Compound & Space group & experiment & Method & Remark & E_f [eV per atom] \\
\hline
In3Al2As4Sb & Cm & - & LDA & doubtful: it includes the strain energy of another functional's geometry & -0.3 \\
ordered WS₁.₅Se₀.₅ & No. 164 & - & MACE-MPA-0+D3(BJ) (machine-learned potential) & - & -0.9 \\
Mo₂SSeTe₂ & No. 8 & - & SevenNet-0 (machine-learned potential) & doubtful: it includes the strain energy of another functional's geometry & -0.6 \\
MgCd2O3 & P3m1 & - & GGA-PBE & - & -1.5 \\
Hf₂NbVO₈ & No. 35 & - & GGA-PBE & doubtful: it includes the strain energy of another functional's geometry & -3.0 \\
ordered PbSe₀.₂Te₀.₈ & No. 139 & - & MACE-MPA-0 (machine-learned potential) & - & -0.4 \\
InAlS₃ & No. 12 & - & optB88-vdW & doubtful: it includes the strain energy of another functional's geometry & -1.0 \\
Cu₃In₃Sn₂ & No. 99 & - & PET-OMAD-S (machine-learned potential) & - & 0.1 \\
Bi2S3 & R-3m & Bi2S3 (orthorhombic, Pnma): formation enthalpy = -143.1 kJ/mol (298 K) & r²SCAN & - & 0.3 \\
AuGaSSe & Pmm2 & - & PBE+D3(BJ) & - & -0.1 \\
SnCd₂Se₂Te & No. 164 & - & SevenNet-l3i5 (machine-learned potential) & - & -0.4 \\
Ga₆Al₂SbAs₇ & No. 156 & - & GGA-PBE & doubtful: it includes the strain energy of another functional's geometry & -0.3 \\
ordered Cd₀.₇₅Zn₀.₂₅Te & No. 65 & - & r²SCAN & - & -0.4 \\
Pt₃PdGeSi₃ & No. 6 & - & PET-OMAD-S (machine-learned potential) & - & -0.7 \\
InLi₃O₂ & No. 67 & - & SevenNet-0 (machine-learned potential) & doubtful: it relaxed to a cell whose proportions differ from the given one's by over 8% & -1.3 \\
trirutile cobalt antimonate & - & - & GGA-PBEsol & - & -1.4 \\